With AMSET without the carriers' screening of phonons (r2SCAN's bands fitted to HSE06's, with spin-orbit coupling), we obtain for ordered Hg$_{0.5}$Zn$_{0.5}$Te (space group P$\bar{4}$m2, #115) a μ$_p$ at 900 K from AMSET of 16 cm² V⁻¹ s⁻¹, an AMSET power factor S²σ at optimal hole doping at 900 K of 14.4 μW/(cm K²), a thermoelectric power from AMSET for 10¹⁹ holes/cm³ at 900 K of 403 μV K⁻¹, a peak p-type ZT at 900 K with an assumed lattice thermal conductivity of 0.74, an AMSET-calculated p-type mobility at 900 K along the axis with the second-highest mobility of 16 cm² V⁻¹ s⁻¹ and a hole POP scattering rate at 900 K (undoped crystal) of 187.6 per ps.
With AMSET without the carriers' screening of phonons (r2SCAN's bands fitted to HSE06's, with spin-orbit coupling), we obtain for In$_2$GeS (space group Pna2$_1$, #33) (temperature: 900, bands: hse06, carriers: holes, doping: 19) a μ$_p$ at 900 K from AMSET of 3 cm² V⁻¹ s⁻¹, an AMSET-calculated p-type mobility at 900 K along the axis with the second-highest mobility of 3 cm² V⁻¹ s⁻¹, a relative contribution of polar optical phonons to hole scattering in the pure crystal at 900 K of 93 %, a hole POP scattering rate at 900 K (undoped crystal) of 222.1 per ps, a μ$_p$ from AMSET at 900 K and 10¹⁹ holes/cm³ of 2 cm² V⁻¹ s⁻¹ and an AMSET-predicted p-type electrical conductivity at a carrier density of 10¹⁹ cm⁻³ and T = 900 K of 4 S/cm.
With AMSET without the carriers' screening of phonons (r2SCAN's bands fitted to HSE06's, with spin-orbit coupling), we obtain for ZrIBr (space group Cm, #8) (temperature: 900, bands: hse06, carriers: holes, doping: 19) a μ$_p$ at 900 K from AMSET of 187 cm² V⁻¹ s⁻¹, an AMSET-calculated p-type mobility at 900 K along the axis with the second-highest mobility of 278 cm² V⁻¹ s⁻¹, a relative contribution of polar optical phonons to hole scattering in the pure crystal at 900 K of 65 %, a hole POP scattering rate at 900 K (undoped crystal) of 9.1 per ps, a μ$_p$ from AMSET at 900 K and 10¹⁹ holes/cm³ of 77 cm² V⁻¹ s⁻¹ and an AMSET-predicted p-type electrical conductivity at a carrier density of 10¹⁹ cm⁻³ and T = 900 K of 124 S/cm.
Calculations on Li2HfTiRhIrGeSi (space group R3m, rhombohedral) (temperature: 900, bands: hse06, carriers: holes, doping: 19) with AMSET without the carriers' screening of phonons (r2SCAN's bands fitted to HSE06's, with spin-orbit coupling) yield a μ$_p$ at 900 K from AMSET of 8 cm² V⁻¹ s⁻¹, an AMSET-calculated p-type mobility at 900 K along the axis with the second-highest mobility of 9 cm² V⁻¹ s⁻¹, a relative contribution of polar optical phonons to hole scattering in the pure crystal at 900 K of 92 %, a hole POP scattering rate at 900 K (undoped crystal) of 147.3 per ps, a μ$_p$ from AMSET at 900 K and 10¹⁹ holes/cm³ of 7 cm² V⁻¹ s⁻¹ and an AMSET-predicted p-type electrical conductivity at a carrier density of 10¹⁹ cm⁻³ and T = 900 K of 12 S/cm.
With AMSET without the carriers' screening of phonons (r2SCAN's bands fitted to HSE06's, with spin-orbit coupling), we obtain for La$_3$Cu$_3$Bi$_4$ (space group I$\bar{4}$3d, #220) (temperature: 900, bands: hse06, carriers: holes, doping: 19) a μ$_p$ at 900 K from AMSET of 61 cm² V⁻¹ s⁻¹, an AMSET-calculated p-type mobility at 900 K along the axis with the second-highest mobility of 61 cm² V⁻¹ s⁻¹, a relative contribution of polar optical phonons to hole scattering in the pure crystal at 900 K of 95 %, a hole POP scattering rate at 900 K (undoped crystal) of 33.1 per ps, a μ$_p$ from AMSET at 900 K and 10¹⁹ holes/cm³ of 58 cm² V⁻¹ s⁻¹ and an AMSET-predicted p-type electrical conductivity at a carrier density of 10¹⁹ cm⁻³ and T = 900 K of 475 S/cm.
With AMSET without the carriers' screening of phonons (r2SCAN's bands fitted to HSE06's, with spin-orbit coupling), we obtain for YAgTe2 (space group P3m1) (temperature: 900, bands: hse06, carriers: holes, doping: 19) a μ$_p$ at 900 K from AMSET of 15 cm² V⁻¹ s⁻¹, an AMSET-calculated p-type mobility at 900 K along the axis with the second-highest mobility of 14 cm² V⁻¹ s⁻¹, a relative contribution of polar optical phonons to hole scattering in the pure crystal at 900 K of 96 %, a hole POP scattering rate at 900 K (undoped crystal) of 210.0 per ps, a μ$_p$ from AMSET at 900 K and 10¹⁹ holes/cm³ of 14 cm² V⁻¹ s⁻¹ and an AMSET-predicted p-type electrical conductivity at a carrier density of 10¹⁹ cm⁻³ and T = 900 K of 23 S/cm.
With AMSET without the carriers' screening of phonons (r2SCAN's bands fitted to HSE06's, with spin-orbit coupling), we obtain for ordered Mg$_{0.25}$Zn$_{0.75}$Sb (space group P2$_1$, #4) (temperature: 900, bands: hse06, carriers: holes, doping: 19) a μ$_p$ at 900 K from AMSET of 77 cm² V⁻¹ s⁻¹, an AMSET-calculated p-type mobility at 900 K along the axis with the second-highest mobility of 54 cm² V⁻¹ s⁻¹, a relative contribution of polar optical phonons to hole scattering in the pure crystal at 900 K of 95 %, a hole POP scattering rate at 900 K (undoped crystal) of 55.6 per ps, a μ$_p$ from AMSET at 900 K and 10¹⁹ holes/cm³ of 70 cm² V⁻¹ s⁻¹ and an AMSET-predicted p-type electrical conductivity at a carrier density of 10¹⁹ cm⁻³ and T = 900 K of 114 S/cm.